Si(111) with one H on each top Si atom, etch step (*Si)SiCl3 + HCl(g) → *SiH + SiCl4(g) (HCl breaking the last Si-Si back bond; once the site has reacted with 2 HCl), 1.15 nm² cell / rev-vdW-DF2//r2SCAN+rVV10 (remark: not checked against measurements; other bonds change too; the product probably lies well above its usual form) / ΔE_r from isolated reactants to desorbed products -0.43 eV
bare copper(111), reaction [I]* + Ru(EtCp)2 → EtCp* + [I]Ru(EtCp) (Ru(EtCp)2 = bis(ethylcyclopentadienyl)ruthenium) at a full inhibitor layer of iodoethane (bound by EtI → C2H5* + I*; 2.7 per nm²), less one molecule per cell,, 1.48 nm² cell, gas at 10 Pa / transition-state theory on r2SCAN+rVV10 (remark: not checked against measurements; an unconfirmed saddle; with estimated vibrations) / base-10 logarithm of the per-site net rate in s⁻¹ at 150 °C, assuming no competing reactions -27.2 / base-10 logarithm of the per-site net rate in s⁻¹ at 250 °C, assuming no competing reactions -21.5 / base-10 logarithm of the per-site net rate in s⁻¹ at 350 °C, assuming no competing reactions -17.6
β-Si3N4(0001) with 6.0 NH2 and 6.0 NH per nm², Si atom (in C2H6ClSi; bonded to 2 C and Cl, and to N of the surface) of the adsorbed product of the step N-H* + SiMe3Cl → N-SiMe2Cl* + CH4, coverage 0.67 per nm² / r2SCAN on r2SCAN+rVV10 geometries (remark: the product may have lower forms) / Bader charge on Si in the ground state 2.89 e / Si Bader charge (core-hole state, incl. hole charge) 2.29 e / Bader electrons gained by the adsorbate upon core-hole creation (overestimates the charge transfer) 0.32
bare ruthenium(0001), reaction MoCl5 → MoCl4* + Cl* at a full inhibitor layer of butanal (bound by butanal → C4H7O* + ½ H2; 3.8 per nm²), less one molecule per cell,, 1.57 nm² cell, gas at 10 Pa / transition-state theory on rev-vdW-DF2//r2SCAN+rVV10 (remark: not checked against measurements; from a constrained structure, not a true saddle; the inhibitors move aside, over an unknown barrier; the product can fall back, so it assumes a further step that takes 1 s; with estimated vibrations) / base-10 logarithm of the per-site net rate in s⁻¹ at 250 °C, assuming no competing reactions -0.5 / base-10 logarithm of the per-site net rate in s⁻¹ at 400 °C, assuming no competing reactions -0.3 / base-10 logarithm of the per-site net rate in s⁻¹ at 550 °C, assuming no competing reactions -0.1